amorphous InGaZnO$_4$, Ga atom (bonded to 4 O; 3.80 Å from the defect) at an O vacancy holding two H (charge 0; as two H on metals; the missing O was bonded to 3 In and 1 Zn; nearest metals In at 1.8 Å, Zn at 2.0 Å, In at 2.2 Å, In at 2.6 Å and Ga at 3.5 Å) by LAK on r²SCAN geometries (remark: such values missed their lab check; a learned potential made the glass; includes a lasting rearrangement of the glass) -> quadrupole coupling C_Q of ⁷¹Ga 11.4 MHz
the reaction Si2H6* + F* → SiH3SiH2* + HF* on Si-terminated PtSi(011) (axes b < a < c) by optB88-vdW//rev-vdW-DF2 (remark: not checked against measurements) -> reaction energy (each species adsorbed separately) 0.90 eV
gaseous YBr2(NH2)⁺, doublet, cation of: amidodibromoyttrium by ωB97X-D3(BJ) -> highest Hirshfeld spin population on one Br atom 0.17, Hirshfeld spin population on the amido ligand 0.82
amorphous TiO$_2$ film surface with an areal OH density of 4.1/nm², reaction O-H* + Mo(MeCp)(CO)2(NO) → O-Mo(CO)2(NO)* + MeCpH (Mo(MeCp)(CO)2(NO) = dicarbonyl(methylcyclopentadienyl)(nitrosyl)molybdenum), 1.46 nm² cell by HSE06-D3(BJ)//r²SCAN+rVV10 (remark: not checked against measurements; one patch of a glass that a learned potential made) -> reaction energy (from the separated reactants to the adsorbed products) -0.59 eV, reaction energy (from the separated reactants to the separated products) 0.55 eV, desorption energy of the gaseous product 1.14 eV
La-substituted HfO$_2$ in the tetragonal P42/nmc structure (6.25% of cation sites, filled layer by layer in adjacent planes normal to the polar phase's c axis) with charge-balancing vacancies on 1.56% of the O sublattice, stress-free, Hf30La2O63 cell by HSE06 on r²SCAN+rVV10 geometries (remark: the same calculation in r2SCAN+rVV10 missed its lab check; the tetragonal cell is distorted, and is tetragonal only on average) -> energy relative to the polar Pca21 phase 4.5 meV per formula unit
aqueous oxidation of the Si-H bond of Si-H at a corner of a ten-atom cage cut from silicon and capped with H, as on a (111) face (a cluster model of silicon) by peracetic acid, 3 further explicit waters, etchant at 1 mol/L, one-step oxidation by r²SCAN-D4/SMD//B3LYP-D4 (remark: this method missed its lab check; B3LYP-D4 and ωB97M-V disagree, so the saddle may be misplaced) -> Gibbs energy barrier at 25 °C (largest rise from the reactants or any minimum reached first) 70.3 kJ/mol, log10 of the Eyring rate per bond in s⁻¹ (25 °C, 1 mol/L of etchant) 0.5
gas-phase dissociative electron attachment e⁻ + tBuNHNH2 → NHtBu + NH2⁻, parent molecule: tert-butylhydrazine by CCSD(T)//ωB97X-D3(BJ) (remark: not checked against measurements) -> thermochemical threshold energy at 0 K 1.95 eV
amorphous oxide with a metal composition of In:Ga:Zn = 2:1:1, In atom (bonded to 5 O; 3.30 Å from the defect) at an O vacancy holding one H (charge +1; as H on metal; the missing O was bonded to 1 In and 2 Ga; nearest metals Ga at 1.8 Å, In at 2.0 Å, Ga at 2.7 Å, Zn at 3.2 Å and In at 3.3 Å) by HSE06 on r²SCAN geometries (remark: such values missed their lab check, which had only other elements; a learned potential made the glass) -> quadrupole coupling C_Q of ¹¹⁵In 239 MHz
WC [P-6m2], slip by 1/3[11-20] on (0001) by PBEsol on r²SCAN geometries (remark: not checked against measurements) -> unstable stacking fault energy (relaxed only along the normal) 4588 mJ/m²
sphalerite-structure AlN:(Zn,Ti) with 8.33 at.% Zn and 8.33 at.% Ti relative to all cations, stress-free, one quasi-random Al40Zn4Ti4N48 cell by r²SCAN+rVV10 (remark: not checked against measurements) -> lattice constant a 4.401 Å
hafnium(IV) oxide, hafnium recoil atom, monoclinic baddeleyite structure, axes a < b < c, β = 99°, bonded to 7 O, 192-atom cell at 0 K, kicked along [1 0.27 -0.19], 39° from pointing at a bonded neighbour, on a line that passes 0.9 Å from the O atom 4.3 Å ahead, one trajectory after a recoil of 11.9 eV by PBEsol on r²SCAN geometries (remark: not checked against measurements; may be off, as a trajectory didn't conserve energy well) -> potential energy over the perfect crystal's (at the trajectory's highest frame) 9.19 eV
thermal ALD of Ru on Ru(0001) from Ru(EtCp)2, then O2, doses: 10 Pa for 2 s then 100 Pa for 10 s, with 5 s purges by a mean-field microkinetic model on r²SCAN+rVV10//rev-vdW-DF2 (worse than guessing on published processes) (remark: this model missed its lab check; the model has no sink for the precursor's carbon, so any that stays limits growth; self-limited growth, with solid RuO2 favoured) -> net Ru growth per cycle (300 °C) 1.3 atoms/nm²
diarsenic triselenide [No. 12], S-for-Se substitution, on the 4i site with 3 As neighbours at a mean 2.64 Å by r²SCAN+rVV10 with HSE06 band edges (remark: a charge may not be stable; this method missed its lab check) -> transition level above valence band (0/-2) 0.88 eV, transition level below conduction band (0/-2) 0.19 eV
the gas-phase dissociative ionization e⁻ + TaCl3Br → TaCl2Br + Cl⁺ + 2 e⁻ by CCSD(T)//ωB97X-D3(BJ) (remark: not checked against measurements; a ground state's spin is unsure) -> thermochemical threshold energy at 0 K 17.30 eV
single Sn atom on freestanding GaS monolayer with one S vacancy in the top S layer by rev-vdW-DF2 on r²SCAN+rVV10 geometries (remark: the same calculation in r2SCAN+rVV10 missed its lab check) -> binding energy (at its deepest site, against the free atom, positive if bound) 2.34 eV, energy relative to the free atom (at the transition state for passing through) 0.00 eV, energy relative to an adatom on the pristine sheet (at its deepest site) -1.49 eV, energy relative to an adatom on the pristine sheet (at the transition state for passing through) 0.86 eV
amorphous oxide with a metal composition of In:Ga:Zn = 1:2:1, O atom (bonded to 1 In and 2 Ga; 2.95 Å from the defect) at an O vacancy (charge 0; the missing O was bonded to 1 In, 1 Ga and 1 Zn; nearest metals Ga at 1.6 Å, Zn at 1.8 Å, In at 2.0 Å, Zn at 3.4 Å and Ga at 3.5 Å) by HSE06 on r²SCAN geometries (remark: such values missed their lab check; a learned potential made the glass) -> quadrupole coupling C_Q of ¹⁷O 5.09 MHz
Si [Fd-3m], ordered alloy with Al on 1 of 16 Si sites, neutral Si15Al cell of symmetry F-43m, in tension along [111], other stresses relaxed by r2SCAN -> volume change (at 15% tensile strain) 10.0 %, volume change (at 17.5% tensile strain) 12.2 %, volume change (at 18.8% tensile strain) 13.1 %, volume change (at 20% tensile strain) 14.1 %, volume change (at 21.2% tensile strain) 15.1 %, volume change (at 22.5% tensile strain) 16.3 %
gas-phase dissociation Si(OH)(OtBu)⁺ → Si(OtBu) + OH⁺ by ωB97M-V//ωB97X-D3(BJ) (remark: not checked against measurements) -> dissociation energy at 0 K 9.89 eV
clean MgO(100) surface, C atom (bonded to 3 H and N; one of 8 alike) of intact adsorbed Hf(NMe2)4, coverage 0.71 per nm² by r²SCAN ΔSCF on r²SCAN+rVV10 geometries (remark: not checked against measurements) -> core-level C 1s binding-energy shift (relative to C bonded to 3 H and N in gaseous Hf(NMe2)4) -0.83 eV, initial-state part of the C 1s shift (relative to C bonded to 3 H and N in gaseous Hf(NMe2)4) 0.09 eV, final-state (screening) part of the C 1s shift (relative to C bonded to 3 H and N in gaseous Hf(NMe2)4) -0.92 eV
gaseous BMe2(OH2), name: aquadimethylboron by binary-encounter-Bethe (BEB) theory on Hartree-Fock orbitals with an ωB97M-V threshold (remark: not checked against measurements) -> electron-impact ionization rate coefficient (Maxwellian electrons, kT = 2 eV) 1.3e-15 m³/s, electron-impact ionization rate coefficient (Maxwellian electrons, kT = 3 eV) 5.2e-15 m³/s, electron-impact ionization rate coefficient (Maxwellian electrons, kT = 5 eV) 2.1e-14 m³/s, electron-impact ionization rate coefficient (Maxwellian electrons, kT = 10 eV) 8.7e-14 m³/s
splitting of CCH$_2$CH$_2$CCCHCHC* into CCH$_2$CH$_2$C* and CCHCHC* on the (111) face of iridium with preadsorbed oxygen at 5.8 × 10¹⁴ cm⁻², 1.03 nm² cell by optB88-vdW//rev-vdW-DF2 (remark: the same calculation in rev-vdW-DF2 missed its lab check on clean surfaces' barriers; the layer rearranges into a higher form than its reference, and a lower one may exist; the barrier may be too high, as the path starts above the reactants' lowest state) -> activation barrier from the adsorbed reactant 1.61 eV
the gas-phase ion-pair formation e⁻ + Si2HCl5 → SiHCl2SiCl2⁺ + Cl⁻ + e⁻, parent molecule: pentachlorodisilane by B2GP-PLYP-D3(BJ)//ωB97X-D3(BJ) (remark: not checked against measurements) -> thermochemical threshold energy at 0 K 8.46 eV
amorphous oxide with a metal composition of In:Ga:Zn = 2:1:2, In atom (neighbours O at 2.10, 2.12, 2.13, 2.14 and 2.18 Å; nearest metal Zn at 2.97 Å; 2.17 Å from the defect) at an O vacancy (charge +2; the missing O was bonded to 3 In; nearest metals In at 2.2 Å, In at 2.9 Å, In at 3.0 Å, Zn at 3.1 Å and Ga at 3.6 Å) by r2SCAN (remark: such values missed their lab check, which had only other elements; a learned potential made the glass) -> quadrupole coupling C_Q of ¹¹⁵In 223 MHz, field-gradient asymmetry η 0.23
free pair of neutral germanium and ruthenium atoms, lowest electronic state found, relative to the separate atoms by scalar-relativistic CCSD(T) (remark: not checked against measurements) -> interaction energy (1.5 Å apart) 11.82 eV, interaction energy (1.6 Å apart) 5.769 eV, interaction energy (1.8 Å apart) -0.824 eV, interaction energy (2 Å apart) -3.036 eV
4H-SiC (P63mc) doped with gallium to 1.0×10²¹ cm⁻³ (2.08% of the carbon sites), periodic array of neutral dopants, site beside 4 Si (hexagonal), at the undoped r2SCAN lattice, site symmetry 3m, no spin-orbit coupling by r2SCAN (remark: not checked against measurements; another form is close in energy, and other methods may prefer it; the valence band edge is ill-defined) -> calculated mean energy of the second-lowest minority-spin impurity band in the gap (above the valence band edge) 1.06 eV, calculated bottom of the second-lowest minority-spin impurity band in the gap (above the valence band edge) 0.97 eV, calculated top of the second-lowest minority-spin impurity band in the gap (above the valence band edge) 1.14 eV, filling of the second-lowest minority-spin impurity band in the gap 50 %, share on Ga of the second-lowest minority-spin impurity band in the gap 31 %, share on Ga's neighbors of the second-lowest minority-spin impurity band in the gap 25 %
beta-trisilicon tetranitride [No. 176], vacant Si site, net spin 2 μB at charge 0 and 1 μB at charge -1 by r2SCAN (remark: such energies were too low in their lab check) -> vertical emission energy if radiative (electron capture at charge 0) 3.75 eV, vertical photoionization energy (hole release from charge 0) 1.24 eV
the reaction Al(N(CH3)2)Cl2* → AlCl2* + N(CH3)2* on Al/Co-terminated CoAl(110) by harmonic transition-state theory on optB88-vdW//rev-vdW-DF2 (remark: the same calculation in rev-vdW-DF2 missed its lab check on barriers) -> log10 of the forward rate constant in s⁻¹ (200 °C) 6.9, log10 of the forward rate constant in s⁻¹ (300 °C) 7.9, log10 of the forward rate constant in s⁻¹ (400 °C) 8.6, log10 of the backward rate constant in s⁻¹ (300 °C, per site at unit coverages) 10.2, log10 of the reaction probability per collision from the gas (300 °C) 0.0
polar orthorhombic (Pca21) HfO2 with La on 12.5% of the cation sites and compensating vacancies on 3.12% of the O sites, (001) film at -2% biaxial strain, one quasi-random Hf28La4O62 cell, single domain, axis 1 the long one and 3 along the polarization as counted from fluorite by r2SCAN (remark: not checked against measurements; the polar phase is strongly distorted) -> elastic constant C44 78 GPa, elastic constant C55 67 GPa, elastic constant C66 95 GPa
reaction AlH(acac)* → Al(acac)* + H* on Cu(111), acac: acetylacetonate by r²SCAN+rVV10//rev-vdW-DF2 (remark: this method puts whole depositions too far uphill) -> reaction energy (each species adsorbed separately) -0.03 eV
third transition state in the aqueous cleavage of the Si-H bond of Si(OSiH3)3-H (a cluster model of silicon's native oxide) by HF2⁻, 3 further explicit waters, etchant at 1 mol/L, associative path; at this point: Si-H breaks and H transfer by ωB97M-V/SMD//B3LYP-D4 -> Si-H Wiberg bond order (bond to the leaving group) 0.32, intrinsic atomic orbital charge on the central Si 1.84 e, intrinsic atomic orbital charge on the leaving H -0.24 e
amorphous In-Ga-Zn oxide (In:Ga:Zn = 10:1:1), O atom (bonded to 4 In at 2.12 to 2.34 Å), defect-free, quenched sample 4 by LAK on r²SCAN geometries (remark: such values missed their lab check; a learned potential made the glass) -> quadrupole coupling C_Q of ¹⁷O 2.33 MHz
gaseous ZrCl4(NCMe), name: (acetonitrile)tetrachlorozirconium by ωB97M-V//ωB97X-D3(BJ) -> Cl 3p share of the orbital emptied by vertical ionization 99 %, root-mean-square radius of the orbital emptied by vertical ionization 2.2 Å